compound, space group, system, theory, remark, result
4H-SiC, -, "germanium-hydrogen pair (Ge_{Si}–Hᵢ), at the k site of Si, total magnetic moment 1 μ_B for q = 0 and 0 μ_B for q = -1", HSE, one charge is never the lowest (negative U); the pair isn't bound at some charges; such values missed their lab check, emission width at 0 K (electron capture at charge 0) 0.52 eV
zinc-blende CdTe, F-43m, "interstitial Te, net spin 1 μB at charge +1 and 0 μB at charge 0", HSE, such values missed their lab check, emission width at 0 K (electron capture at charge +1) 0.08 eV
ordered Hf₀.₅Zr₀.₅O₂, Pc, "oxygen divacancy (V_{O}–V_{O}), O sites coordinated by 2 Hf + 1 Zr (mean bond 2.11 Å) and by 2 Hf + 2 Zr (mean bond 2.19 Å), magnetic moment 1 μB for q = +3 and 0 μB for q = +2, q = +3 in its metastable geometry", DD-r2SCAN, one charge is never the lowest (negative U); the pair isn't bound at some charges; such values missed their lab check, emission width at 0 K (electron capture at charge +3) 0.48 eV
zinc-blende GaAs, F-43m, "tantalum in an interstitial position, net spin moment: 3 μB for charge +2, 2 μB for charge +1", HSE, such values missed their lab check, emission width at 0 K (electron capture at charge +2) 0.12 eV; emission width at 0 K (hole capture at charge +1) 0.14 eV
beta-Ga₂O₃, -, "nitrogen-vacancy pair (N_{O}–V_{O}), 4-fold Ga-coordinated O site (mean distance 2.01 Å) and 3-fold Ga-coordinated O site (mean distance 1.87 Å), total magnetic moment 1 μB for q = 0 and 0 μB for q = -1, metastable configuration for q = 0", HSE, one charge is never the lowest (negative U); the host also self-traps holes; such values missed their lab check, emission width at 0 K (hole capture at charge -1) 0.49 eV
monoclinic HfO₂, -, "titanium-nitrogen pair (Ti_{Hf}–Nᵢ), total spin moment of 0 μB in the +3 charge state and 1 μB in the +2 charge state, with a metastable structure in the +3 charge state", DD-r2SCAN, such values missed their lab check, emission width at 0 K (electron capture at charge +3) 0.63 eV
hexagonal La2O3, P-3m1, "Co on La's site, net spin 4 μB at charge 0 and 3 μB at charge -1", r²SCAN, such values missed their lab check, emission width at 0 K (electron capture at charge 0) 0.50 eV
rutile TiO₂, P4₂/mnm, "substitutional molybdenum impurity at the titanium site, net spin moment: 1 μB for charge +1, 2 μB for charge 0", HISS, depends on the cell's size; the host also self-traps holes; such values missed their lab check, emission width at 0 K (hole capture at charge 0) 0.50 eV
tetragonal HfSiO₄, I4₁/amd, "substitutional tin impurity at the hafnium site, net spin moment: 0 μB for charge 0, 1 μB for charge -1", DD-r2SCAN, one charge is never the lowest (negative U); such values missed their lab check, emission width at 0 K (electron capture at charge 0) 0.70 eV; emission width at 0 K (hole capture at charge -1) 0.67 eV
alpha-Al₂O₃, R-3c, "lanthanum-vacancy pair (La_{Al}–V_{O}), net spin moment: 0 μB for charge 0, 1 μB for charge -1", HSE, such values missed their lab check, emission width at 0 K (hole capture at charge -1) 0.64 eV
α-quartz SiO2, P3221, "P on Si's site next to interstitial H, net spin 1 μB at charge -1 and 0 μB at charge -2, in a metastable form at charge -1", r²SCAN, one charge is never the lowest (negative U); the pair isn't bound at some charges; such values missed their lab check, emission width at 0 K (hole capture at charge -2) 0.56 eV
diamond cubic Si, Fd-3m, "tellurium-oxygen pair (Te_{Si}–Oᵢ), net spin moment: 0 μB for charge +2, 1 μB for charge +1", HSE, such values missed their lab check, emission width at 0 K (electron capture at charge +2) 0.06 eV; emission width at 0 K (hole capture at charge +1) 0.07 eV